Calculated properties

compound	system	method	remark	result
gaseous PtO	name: platinum monoxide	ωB97M-V//ωB97X-D3(BJ)	-	energy of the optimised cation relative to the vertically ionised molecule 0.00 eV; E(anion, optimized) − E(anion, neutral geometry) -0.02 eV
gaseous WO2(OH)2	name: dihydroxodioxotungsten	ωB97M-V//ωB97X-D3(BJ)	-	energy of the optimised cation relative to the vertically ionised molecule -0.57 eV
gaseous AlCl3(NCMe)	name: (acetonitrile)trichloroaluminium	ωB97M-V//ωB97X-D3(BJ)	-	energy of the optimised cation relative to the vertically ionised molecule -0.69 eV; E(anion, optimized) − E(anion, neutral geometry) -1.14 eV
gaseous SiO	name: silicon monoxide	ωB97M-V//ωB97X-D3(BJ)	-	energy of the optimised cation relative to the vertically ionised molecule -0.01 eV
gaseous B(OMe)3	name: trimethoxyborane	ωB97M-V//ωB97X-D3(BJ)	-	energy of the optimised cation relative to the vertically ionised molecule -0.37 eV
gaseous GeMe3I	name: iodotrimethylgermane	ωB97M-V//ωB97X-D3(BJ)	-	energy of the optimised cation relative to the vertically ionised molecule -0.30 eV
gaseous IrCp(CO)(PH3)	name: carbonyl(cyclopentadienyl)(phosphine)iridium	ωB97M-V//ωB97X-D3(BJ)	-	energy of the optimised cation relative to the vertically ionised molecule -0.32 eV
gaseous GaMe2(vinyl)	name: dimethyl(vinyl)gallium	ωB97M-V//ωB97X-D3(BJ)	-	energy of the optimised cation relative to the vertically ionised molecule -0.93 eV
gaseous MoH(CO)5	name: pentacarbonylhydridomolybdenum	ωB97M-V//ωB97X-D3(BJ)	spin-contaminated	energy of the optimised cation relative to the vertically ionised molecule -1.01 eV
gaseous GaEt3	name: triethylgallium (TEGa)	ωB97M-V//ωB97X-D3(BJ)	-	energy of the optimised cation relative to the vertically ionised molecule -0.90 eV
gaseous Ga(NMe3)	name: (trimethylamine)gallium	ωB97M-V//ωB97X-D3(BJ)	-	energy of the optimised cation relative to the vertically ionised molecule -0.07 eV
gaseous TaS	name: tantalum monosulfide	ωB97M-V//ωB97X-D3(BJ)	a ground state's spin is unsure	energy of the optimised cation relative to the vertically ionised molecule -0.02 eV
gaseous InCpMe	name: (cyclopentadienyl)(methyl)indium	ωB97M-V//ωB97X-D3(BJ)	-	energy of the optimised cation relative to the vertically ionised molecule -0.92 eV; E(anion, rearranged minimum) − E(anion, neutral geometry) -0.72 eV
gaseous TiCl2(NH2)2	name: diamidodichlorotitanium	ωB97M-V//ωB97X-D3(BJ)	-	energy of the optimised cation relative to the vertically ionised molecule -0.74 eV; E(anion, optimized) − E(anion, neutral geometry) -0.70 eV
gaseous TeH(iPr)	name: hydrido(isopropyl)tellurium	ωB97M-V//ωB97X-D3(BJ)	-	energy of the optimised cation relative to the vertically ionised molecule -0.04 eV
gaseous IrF3	name: iridium trifluoride	ωB97M-V//ωB97X-D3(BJ)	a ground state's spin is unsure	energy of the optimised cation relative to the vertically ionised molecule -0.19 eV; E(anion, optimized) − E(anion, neutral geometry) -0.57 eV
gaseous Ga(iPr)2	name: diisopropylgallium	ωB97M-V//ωB97X-D3(BJ)	-	energy of the optimised cation relative to the vertically ionised molecule -0.99 eV; E(anion, optimized) − E(anion, neutral geometry) -0.34 eV
gaseous SbH2I	name: dihydridoiodoantimony	ωB97M-V//ωB97X-D3(BJ)	-	energy of the optimised cation relative to the vertically ionised molecule -0.14 eV; E(anion, optimized) − E(anion, neutral geometry) -0.98 eV
gaseous TaCl4(NHtBu)	name: (tert-butylamido)tetrachlorotantalum	ωB97M-V//ωB97X-D3(BJ)	the ion is at best metastable	energy of the optimised cation relative to the vertically ionised molecule -1.22 eV
gaseous WCl5(OMe2)	name: pentachloro(dimethyl ether)tungsten	ωB97M-V//ωB97X-D3(BJ)	-	energy of the optimised cation relative to the vertically ionised molecule -0.22 eV; E(anion, optimized) − E(anion, neutral geometry) -0.27 eV
gaseous InBr3(py)	name: tribromo(pyridine)indium	ωB97M-V//ωB97X-D3(BJ)	-	energy of the optimised cation relative to the vertically ionised molecule -0.91 eV; E(anion, optimized) − E(anion, neutral geometry) -0.43 eV
gaseous MgH(NEtMe)	name: (ethylmethylamido)hydridomagnesium	ωB97M-V//ωB97X-D3(BJ)	-	energy of the optimised cation relative to the vertically ionised molecule -0.24 eV
gaseous TiS	name: titanium monosulfide	ωB97M-V//ωB97X-D3(BJ)	-	energy of the optimised cation relative to the vertically ionised molecule -0.03 eV
gaseous CrF3	name: chromium trifluoride	ωB97M-V//ωB97X-D3(BJ)	-	energy of the optimised cation relative to the vertically ionised molecule -0.31 eV; E(anion, optimized) − E(anion, neutral geometry) -1.09 eV